Simulation summary

When rhombohedral In5 S2 Se1 Te2 [R-3m, rhombohedral] is calculated with rev-vdW-DF2 (remark: doubtful), the near-Fermi-level density of states (DOS, window half-width ≈ 0.2 eV) is 0.381 states/eV per atom.

When the (010) monoclinic C2 N1 Y6 surface [C2/m, monoclinic] (7.1 Å film) is calculated with r2SCAN+SOC, the near-Fermi-level density of states (DOS, window half-width ≈ 0.2 eV) is 0.904 states/eV per atom.

We ran BLYP on the (11-20) hexagonal palladium sulfide surface [P6₃/mmc, hexagonal] (7.2 Å film) and found that its near-Fermi-level density of states (DOS, window half-width ≈ 0.2 eV) is 0.565 states/eV per atom.

We ran LDA on the (100) tetragonal Ag1 Pt2 Zn2 surface [P4/mbm, tetragonal] (11.0 Å film) and found that its near-Fermi-level density of states (DOS, window half-width ≈ 0.2 eV) is 0.260 states/eV per atom.

We ran optB88-vdW on the (001) orthorhombic As1 Ti2 surface [Pnma, orthorhombic] (16.3 Å film) and found that its near-Fermi-level density of states (DOS, window half-width ≈ 0.2 eV) is 0.962 states/eV per atom.

We ran r2SCAN on the (110) monoclinic Ag5 Ga4 Zn2 surface [C2/m, monoclinic] (9.0 Å film) and found that its near-Fermi-level density of states (DOS, window half-width ≈ 0.2 eV) is 0.295 states/eV per atom.

We ran HISS on the (110) monoclinic N5 Ti6 surface [C2/m, monoclinic] (8.5 Å film) and found that its near-Fermi-level density of states (DOS, window half-width ≈ 0.2 eV) is 0.381 states/eV per atom.

We ran r2SCAN on the (100) surface of LaNi2SnP [P4/nmm] (10.6 Å film) and found that its near-Fermi-level density of states (DOS, window half-width ≈ 0.2 eV) is 0.621 states/eV per atom.

We ran WC on tetragonal Ca1 La2 Pd2 [P4/mbm, tetragonal] and found that its near-Fermi-level density of states (DOS, window half-width ≈ 0.2 eV) is 0.879 states/eV per atom.

We ran r2SCAN on a (100) film of BaYb2NiO5 (about 7 Å thick, with Mn for the outermost Ni) (remark: 4f moments left out) and found that its near-Fermi-level density of states (DOS, window half-width ≈ 0.2 eV) is 0.355 states/eV per atom, its near-EF spin polarization is 6.12 % and its largest local magnetic moment (spin contribution) is 3.817 μ_B.

When the (110) tetragonal Al5 Fe1 Ru4 surface [P4/mmm, tetragonal] (6.3 Å film) is calculated with HSE06, the near-Fermi-level density of states (DOS, window half-width ≈ 0.2 eV) is 0.281 states/eV per atom, the near-EF spin polarization is 2.20 % and the largest local magnetic moment (spin contribution) is 2.870 μ_B.

When the (110) surface of Ca4YIn5 [P4/mmm] (10.7 Å film) is calculated with HISS (remark: doubtful), the near-Fermi-level density of states (DOS, window half-width ≈ 0.2 eV) is 0.509 states/eV per atom.

When monoclinic Ir3 Zn7 [C2/m, monoclinic] is calculated with HSE06, the near-Fermi-level density of states (DOS, window half-width ≈ 0.2 eV) is 0.218 states/eV per atom.

We ran vdW-DF2 on the (100) tetragonal Fe2 Ni1 Pt1 surface [I-4m2, tetragonal] (3.7 Å film) and found that its near-Fermi-level density of states (DOS, window half-width ≈ 0.2 eV) is 1.004 states/eV per atom, its near-EF spin polarization is -59.35 % and its largest local magnetic moment (spin contribution) is 3.084 μ_B.

We ran WC on the (100) monoclinic Co1 In1 Ni1 Sb1 surface [P2₁, monoclinic] (14.6 Å film) and found that its near-Fermi-level density of states (DOS, window half-width ≈ 0.2 eV) is 0.719 states/eV per atom.

We ran HSE06 on the (010) monoclinic Ge4 Mo3 Zr2 surface [P2₁/c, monoclinic] (10.2 Å film) and found that its near-Fermi-level density of states (DOS, window half-width ≈ 0.2 eV) is 0.397 states/eV per atom.